Simulation summary

Within r²SCAN+D3(BJ), TiMoReS6 (titanium molybdenum rhenium sulfide) [Cm, monoclinic] (+1.2% uniaxial strain parallel to [100]) is found to have an a of 15.44 angstrom, a lattice constant b of 3.190 angstrom, a c-axis lattice parameter of 7.056 angstrom, a mass per unit volume of 5.357 g/cc, a mean nearest-neighbour (NN) spacing of 2.387 angstrom and a shortest Mo–X distance (X in the first shell) of 2.393 angstrom.

ScAgHfSe4 (scandium silver hafnium selenide) [Imma, orthorhombic] was studied in revPBE0, where its calculated smallest direct gap equals 1.835 eV.

TaAsTe [P4/nmm, tetragonal] was studied in rMS-RPBEl (remark: doubtful: it includes the strain energy of another functional's geometry), where its ΔHf equals -0.11 eV per atom.

Within TM, Cr2AlInSe6 (chromium aluminum indium selenide) [Cm, monoclinic] (ISPIN = 1) (remark: doubtful: it includes the strain energy of another functional's geometry) is found to have a ΔE vs. ferromagnetic start of 1333 meV per Cr atom.

Within r²SCAN+D3(BJ)-ATM, C2H6Cd [P21/c, monoclinic] (under 2 GPa) (remark: doubtful) is found to have a me* of 0.70 m₀.

AgAu intermetallic [Pmma, orthorhombic] was studied in AM05, where its R(589 nm) equals 74.45 %, its 589 nm refractive index equals 0.805, its extinction coefficient at 589 nm equals 3.057, its 193 nm refractive index equals 1.331 and its extinction coefficient at 193 nm equals 1.196.

K2Ti2O5 (potassium titanium oxide) [C2/m, monoclinic] was studied in B3LYP, where its calculated smallest direct gap equals 5.243 eV and its median optical excitation energy equals 9.520 eV.

Within PET-OMat-S (machine-learned potential), Sc2FeGaC [P4/mmm] is found to have a mean atomic volume of 15.1 Å3/atom.

HfSnPtTe6 [Cm] was studied in r²SCAN, where its mass per unit volume equals 7.240 g/cc, its mean nearest-neighbour (NN) spacing equals 2.799 angstrom, its a equals 15.82 angstrom, its lattice constant b equals 4.051 angstrom, its c-axis lattice parameter equals 9.458 angstrom and its cell angle beta (conventional cell) equals 107.9 °.

BaRh3Cu2 intermetallic [P6/mmm, hexagonal] was studied in GGA-PBEsol, where its C33 equals 226.5 GPa, its C44 equals 66.13 GPa, its Hill-averaged Poisson ratio equals 0.324, its isotropic aggregate VP equals 4.739 km/s, its vt (polycrystal) equals 2.419 km/s and its θD from the mean sound velocity equals 314.8 K.

Within r²SCAN+SOC, In3As2Sb [Immm, orthorhombic] ((001) plane strained biaxially by +3%, remaining dimensions unchanged) is found to have a density of states N(E) averaged over approximately EF ± 0.2 eV of 0.565 states/eV per atom.

PtPd3Fe4 [I4/mmm] (no spin) was studied in WC (remark: doubtful: it includes the strain energy of another functional's geometry), where its total energy with respect to the ferromagnetically initialised solution equals 778.7 meV per Fe atom.

Pt6InAl intermetallic [P4/mmm, tetragonal] was studied in HSE, where its mean atomic volume equals 15.3 Å3/atom.

Sc4CoNi3Ga8 intermetallic [Cm, monoclinic] was studied in HSE, where its density of states N(E) averaged over approximately EF ± 0.4 eV equals 0.385 states/eV per atom.

NiIrGe2 (nickel iridium germanide) [P21/c, monoclinic] ((001)-plane biaxial strain: -1.5%) was studied in PET-OMat-S (machine-learned potential), where its mean atomic volume equals 14.5 Å3/atom.

Within r²SCAN, AgGe2P3 [Cc, monoclinic] is found to have a mass per unit volume of 4.595 g/cc, a mean nearest-neighbour (NN) spacing of 2.334 angstrom, an a of 6.712 angstrom, a lattice constant b of 11.74 angstrom, a c-axis lattice parameter of 6.685 angstrom and a cell angle beta (conventional cell) of 108.2 °.

ZnGeSe3 [R-3, rhombohedral] was studied in revTPSS (remark: doubtful: it includes the strain energy of another functional's geometry), where its ΔHf equals -0.26 eV per atom.

VMo8 [I4/mmm] was studied in vdW-DF2, where its density of states N(E) averaged over approximately EF ± 0.2 eV equals 0.623 states/eV per atom.

Pt5Ni3 intermetallic [Cmmm, orthorhombic] was studied in MACE-MPA-0 (machine-learned potential), where its lowest zone-center optical phonon frequency (negative if imaginary) equals 63.17 cm^-1.

Within HSE, Co2Cu5Ni5 intermetallic [C2/m, monoclinic] (remark: doubtful: it includes the strain energy of another functional's geometry) is found to have a ΔHf of 0.02 eV per atom.

Within HSE06+D3(BJ), IBrCl2 [P-1, triclinic] is found to have a calculated band gap of 2.49 eV.

Within r²SCAN, Mg2CdZnS4 (magnesium cadmium zinc sulfide) [P3m1, trigonal] ((0001)-plane biaxial strain: -1.2%) is found to have a calculated smallest direct gap of 2.417 eV.

Within GGA-PBEsol, HfZr2Pd4As4 (hafnium zirconium palladium arsenide) [Pm, monoclinic] is found to have a mean atomic volume of 17.7 Å3/atom.

Within WC, CrHg3 intermetallic [I4/mmm, tetragonal] (remark: not the ground state) is found to have a density of states N(E) averaged over approximately EF ± 0.4 eV of 0.484 states/eV per atom and a largest local spin magnetic moment μ_spin of 3.875 μB.